First-principles data

| formula | space group | case | method | remark | highest-frequency Γ mode without LO–TO splitting [cm-1] |
|---|---|---|---|---|---|
| MgLa₂GaN | P4/mmm, #123 | - | SevenNet-l3i5 (machine-learned potential) | without LO-TO splitting | 401 |
| Cs2SrMnBr6 | Fm-3m | - | PBEsol | without LO-TO splitting | 176 |
| AlB2-type CrB₂ | - | +1.5% shear strain between [1-100] and [11-20] | HISS | without LO-TO splitting | 959 |
| BeZn₂Te₃ | Imm2, #44 | - | BLYP+U | without LO-TO splitting | 399 |
| Ta2PtPd | Cmmm | +1.5% biaxial strain in the (001) plane | optB88-vdW | without LO-TO splitting | 182 |
| AgCuCo2O4 | P-6m2 | on the lattice of AgCuFe2O4 | PET-OMat-S (machine-learned potential) | without LO-TO splitting | 650 |
| Ca₃Hf₃Sb₂P₄ | P-1, #2 | - | PBEsol | without LO-TO splitting | 328 |
| Sr₂Mg₂Zn₂Si₃Ge | C2, #5 | - | PBEsol | without LO-TO splitting | 387 |
| hexagonal Ti₃Sn | - | - | HSE06 | without LO-TO splitting | 284 |
| Ga₃NPSb | P3m1, #156 | - | PET-MAD-S 1.6 (machine-learned potential) | without LO-TO splitting | 572 |
| SrMg₂P₂ | P-3m1, #164 | - | PBEsol | without LO-TO splitting | 312 |
| La₄Lu | R-3m, #166 | at 2 GPa | PBEsol | without LO-TO splitting | 96 |
| HgTlAs3O6 | R3 | - | PBEsol | without LO-TO splitting | 785 |
| WCu₃ | Pm-3m, #221 | on the lattice of WRu3 | AM05 | without LO-TO splitting | 143 |
| ZrSnO4 | I-4m2 | - | PET-OMat-S (machine-learned potential) | without LO-TO splitting | 674 |
| CsKRb₂Na₄Te₄ | I4mm, #107 | - | MACE-MPA-0 (machine-learned potential) | without LO-TO splitting | 177 |